{"formula": "Li6AsO5Cl", "sg": "#216", "case": "biaxially strained by +1.5% in the (001) plane", "xc": "SevenNet-l3i5 (machine-learned potential)", "energy difference ΔE with respect to the unstrained lattice [meV per atom]": 1.499, "mean in-plane stress (negative in compression) [GPa]": 1.329}
{"formula": "trigonal Te", "sg": "P3221", "case": "+1.2% uniaxial strain along [0001]", "xc": "SevenNet-l3i5+D3(BJ) (machine-learned potential)", "remark": "doubtful: it relaxed to a cell whose proportions differ from the given one's by over 8%", "energy difference ΔE with respect to the unstrained lattice [meV per atom]": 0.034, "uniaxial tensile stress (negative in compression) [GPa]": 0.029}
{"formula": "ordered W0.75Mo0.25S2", "sg": "#44", "case": "uniaxial strain ε = -3% along [100]", "xc": "PBE+D3(BJ)", "energy difference ΔE with respect to the unstrained lattice [meV per atom]": 12.80, "uniaxial tensile stress (negative in compression) [GPa]": -8.004}
{"formula": "InLiO", "sg": "#123", "case": "-2.25% biaxial strain parallel to (001), zero out-of-plane strain", "xc": "SevenNet-l3i5 (machine-learned potential)", "energy difference ΔE with respect to the unstrained lattice [meV per atom]": 8.701, "mean in-plane stress (negative in compression) [GPa]": -4.805}
{"formula": "SnSSe", "sg": "#12", "case": "uniaxial strain ε = +1% along [010]", "xc": "PBE+D3(BJ)", "energy difference ΔE with respect to the unstrained lattice [meV per atom]": 0.675, "uniaxial tensile stress (negative in compression) [GPa]": 0.966}
{"formula": "HfTi5N6", "sg": "#2", "case": "biaxially strained by -2.4% in the (100) plane", "xc": "GFN1-xTB (tight binding)", "energy difference ΔE with respect to the unstrained lattice [meV per atom]": 13.89, "mean in-plane stress (negative in compression) [GPa]": -11.52}
{"formula": "BaPO3", "sg": "P21/c", "case": "+1.5% uniaxial strain along [100]", "xc": "PET-OMAD-S (machine-learned potential)", "energy difference ΔE with respect to the unstrained lattice [meV per atom]": 0.507, "uniaxial tensile stress (negative in compression) [GPa]": 0.598}
{"formula": "In2GaAlSb4", "sg": "#25", "case": "uniaxial strain ε = +3% along [010]", "xc": "DFT-r2SCAN", "energy difference ΔE with respect to the unstrained lattice [meV per atom]": 6.081, "uniaxial tensile stress (negative in compression) [GPa]": 1.994}
{"formula": "BaSrTi2O6", "sg": "#107", "case": "shear strain of +3.6% between the [100] and [001] directions", "xc": "PET-OMat-S (machine-learned potential)", "remark": "doubtful: the cells may differ in a second way, such as a distortion that only some of them made, so their differences needn't come from the stated change", "energy difference ΔE with respect to the unstrained lattice [meV per atom]": 2.956, "τ_shear [GPa]": 2.852}
{"formula": "HfTi4Se10", "sg": "P-3m1", "case": "+1.6% biaxial strain in the (0001) plane", "xc": "PBE+D3(BJ)", "energy difference ΔE with respect to the unstrained lattice [meV per atom]": 3.902, "mean in-plane stress (negative in compression) [GPa]": 2.061}
{"formula": "TiVO4", "sg": "P21/m", "case": "-3% biaxial strain in the (100) plane", "xc": "DFT-PBE", "remark": "doubtful: the cells may differ in a second way, such as a distortion that only some of them made, so their differences needn't come from the stated change", "energy difference ΔE with respect to the unstrained lattice [meV per atom]": 11.99, "mean in-plane stress (negative in compression) [GPa]": -2.921}
{"formula": "ordered AlP0.5As0.5", "sg": "#156", "case": "biaxially strained by +0.75% in the (0001) plane", "xc": "MACE-MPA-0+D3(BJ) (machine-learned potential)", "energy difference ΔE with respect to the unstrained lattice [meV per atom]": 1.360, "mean in-plane stress (negative in compression) [GPa]": 1.347}
{"formula": "In2SbAs", "sg": "P-4m2", "case": "+3% uniaxial strain along [001]", "xc": "WC", "energy difference ΔE with respect to the unstrained lattice [meV per atom]": 3.698, "uniaxial tensile stress (negative in compression) [GPa]": 1.285}
{"formula": "ordered Sn0.25Si0.25Ge0.5", "sg": "#115", "case": "biaxially strained by +1% in the (001) plane", "xc": "PET-MAD-S 1.6 (machine-learned potential)", "energy difference ΔE with respect to the unstrained lattice [meV per atom]": 1.637, "mean in-plane stress (negative in compression) [GPa]": 1.011}
{"formula": "Zr2Al", "sg": "#140", "case": "biaxially strained by +0.8% in the (001) plane", "xc": "PET-OMat-S (machine-learned potential)", "energy difference ΔE with respect to the unstrained lattice [meV per atom]": 0.957, "mean in-plane stress (negative in compression) [GPa]": 0.909}
{"formula": "Mg2AsCl", "sg": "#156", "case": "biaxially strained by +2.4% in the (0001) plane", "xc": "DFT-PBEsol", "energy difference ΔE with respect to the unstrained lattice [meV per atom]": 8.101, "mean in-plane stress (negative in compression) [GPa]": 2.293}